DFT results

[AMSET without the carriers' screening of phonons (r2SCAN's bands fitted to HSE06's, with spin-orbit coupling)] chalcopyrite magnesium germanium arsenide: hole mobility at 300 K (AMSET) = 416 cm²/(V s), p-type PF_max (AMSET, 300 K) = 9.7 μW/(cm K²), p-type Seebeck coefficient S (10¹⁹ cm⁻³, 300 K, AMSET) = 182 μV K⁻¹, ZT_max (p-type, T = 300 K, κ_ph assumed) = 0.18, hole mobility μ_h at 300 K along the second-highest-mobility axis (AMSET) = 262 cm²/(V s), Fröhlich scattering rate for holes in the pristine material at 300 K = 11.6 per ps
[AMSET without the carriers' screening of phonons (r2SCAN's bands fitted to HSE06's, with spin-orbit coupling)] tetragonal Cu2BaO2 [#141]: hole mobility at 300 K (AMSET) = 3 cm²/(V s), p-type PF_max (AMSET, 300 K) = 1.1 μW/(cm K²), p-type Seebeck coefficient S (10¹⁹ cm⁻³, 300 K, AMSET) = 358 μV K⁻¹, ZT_max (p-type, T = 300 K, κ_ph assumed) = 0.03, hole mobility μ_h at 300 K along the second-highest-mobility axis (AMSET) = 1 cm²/(V s), Fröhlich scattering rate for holes in the pristine material at 300 K = 320.9 per ps
[AMSET without the carriers' screening of phonons (r2SCAN's bands fitted to HSE06's, without spin-orbit coupling)] rhombohedral Mg4GeSi [#166], temperature: 300, bands: hse06, carriers: holes, doping: 19: hole mobility at 300 K (AMSET) = 197 cm²/(V s), hole mobility μ_h at 300 K along the second-highest-mobility axis (AMSET) = 203 cm²/(V s), polar optical phonon (POP) fraction of intrinsic hole scattering at 300 K = 85 %, Fröhlich scattering rate for holes in the pristine material at 300 K = 21.2 per ps, μ_p from AMSET at 300 K and 10¹⁹ holes/cm³ = 104 cm²/(V s), AMSET electrical conductivity at 300 K for a hole concentration of 10¹⁹ cm⁻³ = 167 S/cm
[AMSET without the carriers' screening of phonons (r2SCAN's bands fitted to HSE06's, with spin-orbit coupling)] tetragonal Ga4GeSb2Se [#121]: hole mobility at 300 K (AMSET) = 361 cm²/(V s), p-type PF_max (AMSET, 300 K) = 19.4 μW/(cm K²), p-type Seebeck coefficient S (10¹⁹ cm⁻³, 300 K, AMSET) = 227 μV K⁻¹, ZT_max (p-type, T = 300 K, κ_ph assumed) = 0.39, hole mobility μ_h at 300 K along the second-highest-mobility axis (AMSET) = 381 cm²/(V s), Fröhlich scattering rate for holes in the pristine material at 300 K = 12.1 per ps